S5 Se3 Sn4 [R3m] by MACE-MPA-0 (machine-learned potential) → wavenumber of the lowest-lying optical phonon at the Brillouin zone centre (negative if imaginary) 53.47 cm⁻¹
Ga1 N3 Sc2 [P-3m1], -2.4% uniaxial strain along [11-20] by LDA → wavenumber of the lowest-lying optical phonon at the Brillouin zone centre (negative if imaginary) 94.67 cm⁻¹
Cu3 Mg1 O4 [Pm] by SevenNet-l3i5 (machine-learned potential) → wavenumber of the lowest-lying optical phonon at the Brillouin zone centre (negative if imaginary) 58.98 cm⁻¹
S2 Zr1, two-dimensional crystal by PET-OMAD-S (machine-learned potential) → wavenumber of the lowest-lying optical phonon at the Brillouin zone centre (negative if imaginary) 149.2 cm⁻¹